Simulation summary

a Rb<sub>2</sub>O(10-11) slab (R-3m) (slab thickness = 14.6 Å) was studied in HSE06@PBE (remark: doubtful: the step to a band edge, which was taken from another method's bands, may not hold here), where its conduction band minimum below the vacuum level equals 1.34 eV. Within SCAN, a film, in (001) orientation, of AgCl (roughly 11 Å in thickness, outermost Ag sites occupied by Li) is found to have a conduction band minimum below the vacuum level of 3.17 eV. Within DFT (LDA), a sheet of Bi5SbSe9 is found to have a conduction band minimum below the vacuum level of 5.26 eV. Within WC, an ordered In<sub>0.5</sub>Ga<sub>0.5</sub>S(100) slab (Pmn2<sub>1</sub>) (slab thickness = 3.8 Å) is found to have a conduction band minimum below the vacuum level of 4.35 eV. Within DFT (r2SCAN), the (111) surface of diamond-cubic Ge (Fd-3m) (16.3 Å film, hydrogen-capped) is found to have a conduction band minimum below the vacuum level of 3.80 eV. Within DFT-PBE, neutral Ge on the S site (GeS) in a sheet of GeS<sub>2</sub> (36 atoms per supercell) (remark: doubtful) is found to have a conduction band minimum below the vacuum level of 4.39 eV. A nanosheet of ScFeCl<sub>6</sub> (R3) (1-layer) was studied in DFT (LDA), where its conduction band minimum below the vacuum level equals 6.77 eV. Within hybrid DFT (HSE06), a free-standing 2D crystal of GeBiSbTe4 (R3m, #160) (1-layer-thick film) (remark: doubtful) is found to have a conduction band minimum below the vacuum level of 4.80 eV. a MgZnSSe(11-20) slab (P3m1) (slab thickness = 4.0 Å) was studied in HSE06@PBE, where its conduction band minimum below the vacuum level equals 2.98 eV. The (110) surface of NaHS (P21/m) (8.7 Å film) was studied in DFT (r2SCAN), where its conduction band minimum below the vacuum level equals 1.35 eV. a Ga<sub>3</sub>Al<sub>2</sub>AsSb<sub>4</sub>(010) slab (Cm) (slab thickness = 8.6 Å) was studied in rev-vdW-DF2, where its conduction band minimum below the vacuum level equals 4.05 eV. Within DFT (r2SCAN), a KNaSe(110) slab (F-43m) (slab thickness = 12.9 Å) is found to have a conduction band minimum below the vacuum level of 1.78 eV.